Calculated properties

Crystal, Symmetry, Case, Method, Remark, Highest-frequency Γ mode without LO–TO splitting [cm^-1]
Ca3ZnO4, P4/mmm, on the lattice of Ca3CdO4, SevenNet-l3i5 (machine-learned potential), without LO-TO splitting, 528